Computed values

Task: estimate the WC result for a CaRh2Al2(100) slab (P4/mbm, no. 127) (3.7 Å film).
Answer: work function φ 3.88 eV

Task: estimate the r2SCAN+rVV10 result for the (010) surface of La3NiSi3 (Imm2) (8.7 Å film).
Answer: work function φ 3.29 eV

Q: What does WC give for a Rh3Cu7(110) slab (C2/m, no. 12) (14.1 Å film)?
A: The work function φ is 4.61 eV.

Q: What does HSE give for a Pd8AuZn2(001) slab (C2/m, no. 12) (11.8 Å film)?
A: The work function φ is 4.69 eV.

Q: What does HSE give for a thin film exposing the (100) face of Co2Pd2Ni5 (about 10 Å thick (on the ordered crystal's own axes), with Fe for the outermost Co)?
A: The work function φ is 3.78 eV.

Task: estimate the GGA-PBEsol result for a thin film exposing the (100) face of Mg4PdAl (about 10 Å thick, with Cd for the outermost Mg).
Answer: work function φ 4.19 eV

Q: What does r²SCAN give for a thin film exposing the (010) face of NbW (about 11 Å thick ({100} on the underlying cubic axes), with Re for the outermost W)?
A: The work function φ is 3.97 eV.

Q: What does r2SCAN+SOC give for a Ta11W(010) slab (Cmmm, no. 65) (13.9 Å film)?
A: The work function φ is 4.83 eV.

Task: estimate the GGA-PBEsol result for a BaCu4As2(10-10) slab (R-3m, no. 166) (3.6 Å film).
Answer: work function φ 3.76 eV

Q: What does GGA-PBEsol give for a HfZr3Au2(110) slab (P4mm, no. 99) (9.2 Å film)?
A: The work function φ is 3.90 eV.

Q: What does r²SCAN give for an Y3As2Bi(10-10) slab (P-3m1, no. 164) (14.3 Å film)?
A: The work function φ is 3.91 eV.

Q: What does GGA-PBEsol give for a LaAu2GaSi(100) slab (P4/nmm, no. 129) (4.3 Å film)?
A: The work function φ is 4.12 eV.

Task: estimate the DFT-LDA result for a MnFe2CoNi2(110) slab (P4/mmm, no. 123) (6.9 Å film).
Answer: work function φ 4.56 eV

Q: What does MS0 give for a Ba4SrAu(010) slab (P2_1/m, no. 11) (12.5 Å film)?
A: The work function φ is 2.23 eV.

Task: estimate the DFT-LDA result for the (10-10) surface of LaVN2 (P3121) (6.4 Å film).
Answer: work function φ 3.73 eV

Task: estimate the DFT-LDA result for the (110) surface of Zr3NbPd2 (P4/mmm) (9.5 Å film).
Answer: work function φ 3.51 eV

Task: estimate the GGA-PBEsol result for a (100) film of Ca2Au2Zn (about 11 Å thick (on the ordered crystal's own axes)).
Answer: work function φ 2.90 eV

Q: What does HSE give for a CaLa2Zn(001) slab (Immm, no. 71) (12.3 Å film)?
A: The work function φ is 2.52 eV.

Task: estimate the EV93 result for a thin film exposing the (110) face of Au8Sb (about 13 Å thick, with Cu for the outermost Au).
Answer: work function φ 3.70 eV

Task: estimate the HSE result for a MnFe2Ni2(0001) slab (R-3m, no. 166) (8.0 Å film) (remark: doubtful).
Answer: work function φ 4.14 eV

Task: estimate the GGA-PBEsol result for a (001) film of VFe2Pt2 (about 8 Å thick ({110} on the underlying tetragonal axes)) (remark: doubtful).
Answer: work function φ 4.81 eV

Q: What does BEEF-vdW give for a Ti4Ag3(110) slab (I4/mmm, no. 139) (10.2 Å film)?
A: The work function φ is 4.02 eV.

Q: What does GGA-PBEsol give for a Sc4RhInGa2(11-20) slab (R-3m, no. 166) (9.5 Å film)?
A: The work function φ is 3.58 eV.

Q: What does HSE give for the (010) surface of Mg6InBi5 (P-1) (13.1 Å film)?
A: The work function φ is 4.12 eV.

Q: What does r2SCAN+SOC give for a SrAgZn2In(100) slab (Imm2, no. 44) (8.7 Å film)?
A: The work function φ is 3.43 eV.

Q: What does r²SCAN give for a WMo(010) slab (Amm2, no. 38) (6.7 Å film)?
A: The work function φ is 4.82 eV.

Q: What does r²SCAN give for a CaY2O2(101) slab (I4/mmm, no. 139) (11.3 Å film)?
A: The work function φ is 2.54 eV.

Task: estimate the DFT-LDA result for the (110) surface of RhPtGe (F-43m) (10.1 Å film).
Answer: work function φ 5.17 eV

Task: estimate the r2SCAN+rVV10 result for a Ni7GaAs2(100) slab (I4/mmm, no. 139) (5.4 Å film) (remark: doubtful: the cells may differ in a second way, such as a distortion that only some of them made, so their differences needn't come from the stated change).
Answer: work function φ 4.61 eV

Task: estimate the r²SCAN result for a SrMgNiGa(11-20) slab (R3m, no. 160) (4.2 Å film).
Answer: work function φ 3.27 eV

Q: What does GGA-PBEsol give for a RhNi3(0001) slab (P6_3/mmc, no. 194) (8.2 Å film)?
A: The work function φ is 5.19 eV.

Q: What does GGA-PBEsol give for an Ag4CuIn(010) slab (Amm2, no. 38) (8.8 Å film)?
A: The work function φ is 4.16 eV.